Simulation summary

- methyl-terminated amorphous SiO₂ with residual OH (2.8 Si-CH₃ and 1.4 OH per nm²), a model of SiOCH, reaction O-H* + HfCl4 → O-HfCl3* + HCl, 10 Pa gas pressure, 1.45 nm² cell: transition-state theory on r2SCAN+rVV10 (remark: not checked against measurements; one patch of a glass that a learned potential made; the slab may have a lower form) k_B T² d ln k_des/dT for the gaseous product at 250 °C 0.25 eV, log10(A_des / s⁻¹) for the gaseous product at 250 °C 14.0, base-10 logarithm of the product desorption rate constant in s⁻¹ at 250 °C 11.6